At the DFT (r2SCAN) level, Pt4Si3Ge (space group Pm) shows a cell volume per atom of 15.4 A^3/atom.

According to PET-MAD-S 1.6 (machine-learned potential), PbBi (space group Pm-3m) has a cell volume per atom of 31.6 A^3/atom.

At the DFT (r2SCAN) level, InAlAsSb (space group R3m) (-1% uniaxial strain along [0001]) shows a cell volume per atom of 28.7 A^3/atom.

At the PET-OMat-S (machine-learned potential) level, Fe4Co2PtNi (space group Amm2) (-1.2% uniaxial strain along [100]) (remark: doubtful: it relaxed to a cell whose proportions differ from the given one's by over 8%) shows a cell volume per atom of 12.1 A^3/atom.

At the rigid-ion Morse (force field) level, TiSiO4 (space group Pmma) (+2.25% biaxial strain in the (001) plane) shows a cell volume per atom of 20.2 A^3/atom.

At the DFT-PBEsol level, KLaAu4O8 (space group I-4) (+2% biaxial strain in the (001) plane) shows a cell volume per atom of 14.4 A^3/atom.

According to MACE-MPA-0 (machine-learned potential), Pb2SeTe (space group P4/mmm) has a cell volume per atom of 33.0 A^3/atom.

According to DFT-PBEsol, Ta3Ir2Co6Al (space group Cm) has a cell volume per atom of 12.9 A^3/atom.

At the PET-OMat-S (machine-learned potential) level, Ga3Al2Sb5 (space group R3m) (at 1.5 GPa) shows a cell volume per atom of 29.2 A^3/atom.

At the PBE+D3(BJ) level, W3MoSe6Te2 (space group Pmm2) (-1% uniaxial strain along [001]) shows a cell volume per atom of 20.9 A^3/atom.

At the PET-MAD-S 1.6 (machine-learned potential) level, Y2Sc5N7 (space group R-3m) shows a cell volume per atom of 12.2 A^3/atom.

According to PET-OMAD-S (machine-learned potential), In5P3As2 (space group Cm) (+1.2% uniaxial strain along [010]) has a cell volume per atom of 26.6 A^3/atom.

According to DFT-PBE, Ta4Si3Ge (space group Pmmm) (at 10 GPa) has a cell volume per atom of 15.4 A^3/atom.

According to DFT-PBE, YIn2AlO6 (space group R3) (-0.8% uniaxial strain along [0001]) has a cell volume per atom of 12.5 A^3/atom.

At the DFT-PBEsol level, VMoN2 (space group P-6m2) (-1% biaxial strain in the (0001) plane) shows a cell volume per atom of 9.0 A^3/atom.

At the PET-OMAD-S (machine-learned potential) level, ReMoO6 (space group P4mm) shows a cell volume per atom of 13.4 A^3/atom.